a single Re adatom on W(100) by r2SCAN+rVV10 (remark: the slab's magnetism may be an artefact) → energy change on exchange with a top-layer atom 0.132 eV